First-principles data

With r2SCAN+rVV10, we obtain for HfO2 + 6.25 at.% Ce (cation basis), orthorhombic Pbca, antipolar (in-plane lattice fixed to the polar phase's (111) plane at -1% biaxial strain, most stable orientation of this phase, one Hf30Ce2O64 special quasirandom structure) (remark: not checked against measurements) an energy relative to the polar Pca21 film of -15.6 meV per formula unit.
Calculations on the band of the O-H stretch of hydrogen-bonded OH bonded to two Hf (one mode per cell) at the reacting site after the step O-H* + SiMe2(NMe2)2 → O-SiMe2(NMe2)* + HNMe2 on hydroxylated monoclinic HfO2(-111), with 2.3 terminal OH and 2.3 bridging OH per nm² (1.3 nm² cell) with DFT (PBEsol) (remark: the product may have lower forms) yield a mean length of the stretching bonds of 0.992 Å.
With rev-vdW-DF2, we obtain for chd adsorbed on Ir(111) precovered with 11.6 F per nm² (1.03 nm² cell, chd: 1,3-cyclohexadiene) (remark: this method missed its lab check on clean surfaces) an adsorption energy (negative if bound) of -3.08 eV and a change in adsorption energy from the clean surface (positive if weaker) of -0.55 eV.
Calculations on an O atom (bonded to 3 In and 1 Ga; 3.03 Å from the defect) at an O vacancy (charge 0; the missing O was bonded to 3 In; nearest metals In at 1.9 Å, In at 1.9 Å, In at 2.0 Å, Ga at 3.5 Å and In at 3.8 Å) in amorphous InGaZnO_x (In/Ga/Zn molar ratio 3/1/1) with r2SCAN meta-GGA (remark: such values missed their lab check; a learned potential made the glass) yield a quadrupole coupling C_Q of ¹⁷O of -2.69 MHz and a field-gradient asymmetry η of 0.55.
Calculations on a substitutional Re atom in W with DFT (PBEsol) (remark: this method missed its lab check) yield a change in formation energy at a hydrostatic volume change of -1.5% of -33 meV, a change in formation energy at a hydrostatic volume change of +1.5% of 32 meV, a change in formation energy at -2% biaxial strain in the (110) plane of -57 meV, a change in formation energy at +2% biaxial strain in the (110) plane of 47 meV, a change in formation energy at -1% strain under uniaxial stress along [100] of -12 meV and a change in formation energy at +1% strain under uniaxial stress along [100] of 7 meV.
Calculations on Ge incorporated on the Al sublattice next to a vacancy on the Al sublattice in α-Al2O3 (charge 0, spin 1, about C1 symmetry, nucleus: Al with 6 O at 1.82 to 2.00 Å, 1.93 Å from the atom with the most spin) with r2SCAN on HSE06 geometries (remark: the ground state is unsure; the isotropic part lacks core polarization) yield an isotropic ²⁷Al hyperfine coupling a of -10.4 MHz and an axial ²⁷Al hyperfine coupling b (A∥ = a + 2b) of 0.51 MHz.
With DFT-LDA, we obtain for layered hexagonal (held flat) AlN with compensating vacancies on 4.17% of the cation sites and compensating vacancies on 4.17% of the N sites (Al46N46 cell at its equilibrium lattice parameters) (remark: not checked against measurements) an energy relative to the wurtzite phase of 107.0 meV per formula unit.
Calculations on gaseous HfCp2(NH2)⁺ (cation of: amidobis(cyclopentadienyl)hafnium) with ωB97M-V//ωB97X-D3(BJ) yield a ground-state spin multiplicity of 1.
With DFT (PBEsol), we obtain for Sc-doped tetragonal (P42/nmc) ZrO2 with Sc on 6.25% of cation sites and compensating vacancies on 1.56% of O sites (in-plane lattice fixed to the polar phase's (111) plane at -3% biaxial strain, most stable orientation of this phase, one Zr30Sc2O63 special quasirandom structure) (remark: the same calculation in r2SCAN+rVV10 missed its lab check; the tetragonal cell is distorted, and is tetragonal only on average) an energy relative to the polar Pca21 film of -49.9 meV per formula unit.
With RPBE//rev-vdW-DF2, we obtain for CCHCHCHCC* dissociation to CHCHCHCC* + C* on β-Mo2N(001) (Mo/N termination) an activation barrier from the adsorbed reactant of 1.14 eV.
Calculations on isolated Cu atom on substrate-free single-layer h-BN with a 21.8° misorientation tilt boundary of pentagons and heptagons having homonuclear B-B bonds (as adsorbed, incident from above) with r2SCAN+rVV10 yield a Bader charge of Cu of 0.03 e, a Hirshfeld moment of Cu of 0.56 μB, a net spin moment of 1 μB and a shortest Cu-B distance of 2.09 Å.
Calculations on chlorine incorporated in place of oxygen in the amorphous Ga2O3 network (at an O site with original Ga–O bond lengths of 1.79, 1.86 and 1.98 Å, EF at the CBM, referenced to ½Cl2 and ½O2) with HSE06 hybrid DFT (remark: a learned potential made the glass; not checked against measurements; one site in one model) yield a formation energy (charge +1) of 3.65 eV.
With r2SCAN meta-GGA, we obtain for a Ga atom (with a share of the trapped electrons; neighbours O at 1.85, 1.87 and 1.93 Å; nearest metal In at 2.70 Å; 1.64 Å from the defect) at an O vacancy (charge 0; the missing O was bonded to 2 In, 1 Ga and 1 Zn; nearest metals Ga at 1.6 Å, In at 1.8 Å, Zn at 2.3 Å, In at 2.7 Å and In at 3.5 Å) in amorphous In-Ga-Zn oxide (In:Ga:Zn = 5:1:6) (remark: such values missed their lab check; a learned potential made the glass; the sign means little, as η is near 1) a quadrupole coupling C_Q of ⁷¹Ga of 14.5 MHz and a field-gradient asymmetry η of 0.88.
With PBEsol on HSE06 geometries, we obtain for Li incorporated on the Ga sublattice in GaN (charge 0, spin 1, about Cs symmetry, nucleus: Ga with 4 N at 1.92 to 1.96 Å, 1.96 Å from the atom with the most spin, mean of 3 alike) (remark: the isotropic part lacks core polarization) an isotropic ⁶⁹Ga hyperfine coupling a of -33.9 MHz and an axial ⁶⁹Ga hyperfine coupling b (A∥ = a + 2b) of 0.99 MHz.
Calculations on the gas-phase reaction TaO(OiPr)3 → Ta(O)H(OiPr)2 + Me2CO with transition-state theory on PBE0-D3(BJ) (remark: not checked against measurements; the saddle lies below the separated products) yield a log10 of the high-pressure rate constant in s⁻¹ (200 °C) of -6.9, a log10 of the high-pressure rate constant in s⁻¹ (300 °C) of -3.2 and a log10 of the high-pressure rate constant in s⁻¹ (400 °C) of -0.6.
With DFT-LDA, we obtain for polar orthorhombic ZrO2 (space group Pca2_1) with 12.5% of the cations replaced by In and 12.5% by Ta (mechanically free, single SQS configuration Zr24In4Ta4O64, uniform polarization flip, spacer layers turn polar and polar layers turn into spacers) (remark: not checked against measurements) an energy of the reversed state relative to the start, with the dopants left in place of -0.2 meV per formula unit and a spontaneous polarization (half the charge switched along c) of 56.1 μC/cm².
Calculations on an I atom (bonded to Zr, and to Cu of the surface; one of 2 alike) of intact adsorbed ZrI4 on adsorbate-free Cu (111) facet (at a coverage of 1.14/nm²) with RPBE ΔSCF on r2SCAN+rVV10 geometries (remark: not checked against measurements) yield a core-level I 3d5/2 binding-energy shift (relative to I bonded to Zr in gaseous ZrI4, after adding the adsorbate-free surface's work function) of -1.86 eV.
Calculations on rhombohedral LuHCl [R-3m] (after r2SCAN structural relaxation) with LAK (remark: without dispersion, so weakly bound layers or chains may lie too far apart) yield a ballistic conductance per area (across the (0001) plane) of 0.0194 ×10¹⁵ S/m², a ballistic conductance per area (across the (10-10) plane) of 0.106 ×10¹⁵ S/m², a ballistic conductance per area (across the (11-20) plane) of 0.106 ×10¹⁵ S/m² and a ballistic conductance per area (across the (10-11) plane) of 0.105 ×10¹⁵ S/m².
Calculations on a C atom (bonded to H and 2 C; one of 4 alike) of intact adsorbed benzotriazole on pristine NiSi(010) in the Pnma setting with b as the smallest lattice parameter (at a coverage of 0.89/nm²) with PBEsol ΔSCF on r2SCAN+rVV10 geometries (remark: its lab check passed, but had no case like this; the thin slab distorts; the surface is metastable, as it has a lower form) yield a core-level C 1s binding energy (from the Fermi level, calibrated to one measured line) of 284.54 eV.
With transition-state theory on RPBE with r2SCAN+rVV10's prefactor, we obtain for a single Ru adatom on Ru(0001) with Ir in a quarter of its top layer (remark: not checked against measurements; functionals disagree on its spin; the added element's arrangement is assumed) a rate per path of hopping in the easiest direction (25 °C) of 9300 s⁻¹, a rate per path of hopping in the easiest direction (100 °C) of 460000 s⁻¹, a rate per path of hopping in the easiest direction (250 °C) of 3.9e+07 s⁻¹ and a rate per path of hopping in the easiest direction (400 °C) of 4.6e+08 s⁻¹.
Calculations on SiCl4 adsorption on Ge(100)-2×1 with a single H on each atom of every dimer (adsorbed as the whole molecule, 0.78 per square nanometre) with r2SCAN+rVV10 yield a shortest nonbonded distance from adsorbate Si to surface H of 3.06 Å and a largest change in Si-Cl bond length on adsorption of 0.005 Å.
Calculations on the gas-phase dissociation LaCl2(NHMe) → LaCl(NHMe) + Cl with ωB97M-V//ωB97X-D3(BJ) (remark: not checked against measurements) yield a bond dissociation energy at 0 K of 5.50 eV.
Calculations on the gas-phase dissociative ionization e⁻ + RuCp(allyl) → RuCp + allyl⁺ + 2 e⁻ with ωB97M-V//ωB97X-D3(BJ) (remark: not checked against measurements) yield a thermochemical threshold energy at 0 K of 11.80 eV.
Calculations on a Cl atom (bonded to Si) of intact adsorbed SiMe2Cl2 on bare Si(100), with buckled dimers (p(2×2)) (coverage 0.85 per nm²) with r2SCAN ΔSCF on r2SCAN+rVV10 geometries (remark: its lab check passed, but had no case like this; at best metastable, as a reacted form is lower) yield a core-level Cl 2p3/2 binding energy (from the vacuum level of the adsorbate-free surface, calibrated to one measured line) of 205.72 eV.